DFT results

r2SCAN+rVV10 run on ordered CdSe0.25S0.75 (R3m) finished: mean net atomic charge of Cd from Bader analysis = 0.90 e, mean net atomic charge of Se from Bader analysis = -0.81 e, mean net atomic charge of S from Bader analysis = -0.93 e
r²SCAN run on PtCa5Ge2 (I4/mcm) finished: mean net atomic charge of Ca from Bader analysis = 1.29 e, mean net atomic charge of Pt from Bader analysis = -2.64 e, mean net atomic charge of Ge from Bader analysis = -1.89 e
r2SCAN+rVV10 run on ZnFeSrP (P4/nmm) finished: mean net atomic charge of Sr from Bader analysis = 1.34 e, mean net atomic charge of Fe from Bader analysis = 0.44 e, mean net atomic charge of Zn from Bader analysis = -0.45 e, mean net atomic charge of P from Bader analysis = -1.32 e
r²SCAN run on CoMgP (P4/nmm) finished: mean net atomic charge of Mg from Bader analysis = 1.63 e, mean net atomic charge of Co from Bader analysis = -0.13 e, mean net atomic charge of P from Bader analysis = -1.50 e
r²SCAN run on Cs4BaV6O18 (R3c) finished: mean net atomic charge of Cs from Bader analysis = 0.90 e, mean net atomic charge of Ba from Bader analysis = 1.69 e, mean net atomic charge of V from Bader analysis = 2.24 e, mean net atomic charge of O from Bader analysis = -1.04 e
r²SCAN run on BaAu2GaSn (P4/nmm) finished: mean net atomic charge of Ba from Bader analysis = 1.33 e, mean net atomic charge of Au from Bader analysis = -0.96 e, mean net atomic charge of Ga from Bader analysis = 0.40 e, mean net atomic charge of Sn from Bader analysis = 0.19 e
r²SCAN run on Al12CrMg16 (R3m) finished: mean net atomic charge of Mg from Bader analysis = 1.39 e, mean net atomic charge of Cr from Bader analysis = -0.21 e, mean net atomic charge of Al from Bader analysis = -1.83 e
r²SCAN run on PuPd2GeSi (I4mm) finished: mean net atomic charge of Pu from Bader analysis = 1.50 e, mean net atomic charge of Pd from Bader analysis = -0.67 e, mean net atomic charge of Ge from Bader analysis = -0.36 e, mean net atomic charge of Si from Bader analysis = 0.20 e
r2SCAN+rVV10 run on SnTe2 (P21/m) finished: mean net atomic charge of Sn from Bader analysis = 0.69 e, mean net atomic charge of Te from Bader analysis = -0.34 e
r2SCAN+U+rVV10 run on VHfI6 (P-31m) finished: mean net atomic charge of Hf from Bader analysis = 2.05 e, mean net atomic charge of V from Bader analysis = 1.22 e, mean net atomic charge of I from Bader analysis = -0.54 e
r²SCAN run on CrAcO4Br (C2/m) finished: mean net atomic charge of Cr from Bader analysis = 2.22 e, mean net atomic charge of Ac from Bader analysis = 2.37 e, mean net atomic charge of Br from Bader analysis = -0.71 e, mean net atomic charge of O from Bader analysis = -0.97 e
r2SCAN+U run on NiPd2O2(SeO4) (C2/c) finished: mean net atomic charge of Ni from Bader analysis = 1.37 e, mean net atomic charge of Pd from Bader analysis = 1.23 e, mean net atomic charge of Se from Bader analysis = 2.02 e, mean net atomic charge of O from Bader analysis = -0.97 e
r²SCAN run on BaGa4O7 (Pmn21) finished: mean net atomic charge of Ba from Bader analysis = 1.70 e, mean net atomic charge of Ga from Bader analysis = 1.91 e, mean net atomic charge of O from Bader analysis = -1.34 e
r²SCAN run on In2RhMgBa (P4/mmm) finished: mean net atomic charge of Ba from Bader analysis = 1.07 e, mean net atomic charge of Mg from Bader analysis = 1.30 e, mean net atomic charge of Rh from Bader analysis = -2.02 e, mean net atomic charge of In from Bader analysis = -0.17 e
r²SCAN run on AlZnEr (P63/mmc) finished: mean net atomic charge of Er from Bader analysis = 1.44 e, mean net atomic charge of Zn from Bader analysis = -1.52 e, mean net atomic charge of Al from Bader analysis = 0.08 e
r²SCAN run on Zr2Sc3N4 (R-3m) finished: mean net atomic charge of Sc from Bader analysis = 1.51 e, mean net atomic charge of Zr from Bader analysis = 2.00 e, mean net atomic charge of N from Bader analysis = -1.98 e
r2SCAN+rVV10 run on Bi2In2Ba2Sb (C2/m) finished: mean net atomic charge of Ba from Bader analysis = 1.22 e, mean net atomic charge of In from Bader analysis = 0.11 e, mean net atomic charge of Bi from Bader analysis = -0.71 e, mean net atomic charge of Sb from Bader analysis = -1.26 e
r²SCAN run on Al7Pd2Zr3 (R-3m) finished: mean net atomic charge of Zr from Bader analysis = 1.22 e, mean net atomic charge of Pd from Bader analysis = -2.57 e, mean net atomic charge of Al from Bader analysis = 0.21 e
r²SCAN run on TaCuBa2S6 (P-3m1) finished: mean net atomic charge of Ba from Bader analysis = 1.55 e, mean net atomic charge of Cu from Bader analysis = 0.73 e, mean net atomic charge of Ta from Bader analysis = 2.21 e, mean net atomic charge of S from Bader analysis = -1.01 e
r2SCAN+U run on IrSnFeO6 (P-31c) finished: mean net atomic charge of Fe from Bader analysis = 1.98 e, mean net atomic charge of Sn from Bader analysis = 2.55 e, mean net atomic charge of Ir from Bader analysis = 2.03 e, mean net atomic charge of O from Bader analysis = -1.10 e
r2SCAN+U run on RbPu(SO4)2 (P2/c) finished: mean net atomic charge of Rb from Bader analysis = 0.92 e, mean net atomic charge of Pu from Bader analysis = 2.30 e, mean net atomic charge of S from Bader analysis = 4.07 e, mean net atomic charge of O from Bader analysis = -1.42 e
r2SCAN+rVV10 run on Y8Sb3PTe4 (R-3m) finished: mean net atomic charge of Y from Bader analysis = 1.71 e, mean net atomic charge of Sb from Bader analysis = -1.88 e, mean net atomic charge of P from Bader analysis = -2.14 e, mean net atomic charge of Te from Bader analysis = -1.47 e
r²SCAN run on HfZrFe2 (P4/mmm) finished: mean net atomic charge of Hf from Bader analysis = 1.22 e, mean net atomic charge of Zr from Bader analysis = 1.27 e, mean net atomic charge of Fe from Bader analysis = -1.25 e
r²SCAN run on SnIn2Pd3Sc3 (Amm2) finished: mean net atomic charge of Sc from Bader analysis = 1.58 e, mean net atomic charge of Pd from Bader analysis = -1.35 e, mean net atomic charge of In from Bader analysis = -0.21 e, mean net atomic charge of Sn from Bader analysis = -0.25 e
r²SCAN run on ZrHf2Sb (Cmcm) finished: mean net atomic charge of Hf from Bader analysis = 0.42 e, mean net atomic charge of Zr from Bader analysis = 0.99 e, mean net atomic charge of Sb from Bader analysis = -1.82 e
r²SCAN run on Ti3Sb2 (Pnma) finished: mean net atomic charge of Ti from Bader analysis = 1.05 e, mean net atomic charge of Sb from Bader analysis = -1.57 e
r²SCAN run on LuKO2 (R-3m) finished: mean net atomic charge of K from Bader analysis = 0.81 e, mean net atomic charge of Lu from Bader analysis = 2.14 e, mean net atomic charge of O from Bader analysis = -1.47 e
r²SCAN run on ZnZrHf2 (P2/m) finished: mean net atomic charge of Hf from Bader analysis = 0.05 e, mean net atomic charge of Zr from Bader analysis = 0.96 e, mean net atomic charge of Zn from Bader analysis = -1.05 e
r²SCAN run on La2BiF11 (Ibam) finished: mean net atomic charge of La from Bader analysis = 2.42 e, mean net atomic charge of Bi from Bader analysis = 3.06 e, mean net atomic charge of F from Bader analysis = -0.72 e
r2SCAN+rVV10 run on CaGa2Bi2 (R-3m) finished: mean net atomic charge of Ca from Bader analysis = 1.40 e, mean net atomic charge of Ga from Bader analysis = 0.26 e, mean net atomic charge of Bi from Bader analysis = -0.95 e
r²SCAN run on Sr2LaZn3 (Cmmm) finished: mean net atomic charge of Sr from Bader analysis = 1.24 e, mean net atomic charge of La from Bader analysis = 1.15 e, mean net atomic charge of Zn from Bader analysis = -1.21 e
r2SCAN+rVV10 run on C12H4B2Br2Cl4 (C2/c) finished: mean net atomic charge of C from Bader analysis = -0.20 e, mean net atomic charge of H from Bader analysis = 0.10 e, mean net atomic charge of B from Bader analysis = 1.98 e, mean net atomic charge of Br from Bader analysis = -0.62 e, mean net atomic charge of Cl from Bader analysis = -0.19 e